Computed values

When LiBaN in P42/mmc is calculated with DFT-PBEsol, the N(E) within ~0.2 eV of EF is 0.100 states/eV per atom, the modulus of rigidity (Hill average) is 18.53 GPa, the polycrystalline Young's modulus (Hill) is 49.25 GPa, the elastic stiffness c11 is 84.39 GPa, the elastic stiffness c12 is 20.76 GPa and the elastic stiffness c13 is 31.99 GPa.
When RbMgSbI6 in P312 (at 8 GPa) is calculated with BEEF-vdW (remark: without LO-TO splitting), the highest optical phonon frequency at Γ is 279 cm-1.